First-principles data

compound	space group	case	method	result
SrCa3Te2S2	Cmmm	-0.75% (001) biaxial strain	PBEsol	frequency of the lowest Γ-point optical mode (negative values denote imaginary frequencies) 46.25 1/cm; average high-frequency dielectric constant 6.010; n_∞ (orientational average) 2.451
Zr2Pt2Se7Te	P3m1	-	r²SCAN+rVV10	frequency of the lowest Γ-point optical mode (negative values denote imaginary frequencies) 19.00 1/cm
ζ′-Au5Sn	-	-	PBEsol	frequency of the lowest Γ-point optical mode (negative values denote imaginary frequencies) 41.68 1/cm
YNiB2	Amm2	uniaxial [100] strain of +0.75%	CHGNet 0.3.0 (machine-learned potential)	frequency of the lowest Γ-point optical mode (negative values denote imaginary frequencies) 103.2 1/cm
NbCoNiSi2	I-4m2	-	PET-OMat-S (machine-learned potential)	frequency of the lowest Γ-point optical mode (negative values denote imaginary frequencies) 155.6 1/cm
rock-salt ScS	Fm-3m	+1.2% uniaxial strain along [110]	r²SCAN	frequency of the lowest Γ-point optical mode (negative values denote imaginary frequencies) 309.8 1/cm
Li5CuO4	C2/m	(100) biaxial strain, ε_∥ = -1.5%, ε_⊥ = 0	PBEsol	frequency of the lowest Γ-point optical mode (negative values denote imaginary frequencies) 243.7 1/cm
NbRuIrCo	Pmmm	-0.8% (001) biaxial strain	HSE06	frequency of the lowest Γ-point optical mode (negative values denote imaginary frequencies) 156.8 1/cm